We ran DFT (r2SCAN) on Sn at the bcc Mo Σ9 (114)[1-10] symmetric tilt GB (solute replacing Mo at 2.9 Å from the GB plane, coverage of 1 atom per 0.84 nm²) (remark: this method missed its lab check) and found that its energy of the segregated solute minus that of the solute on a substitutional site in bulk Mo is -0.28 eV.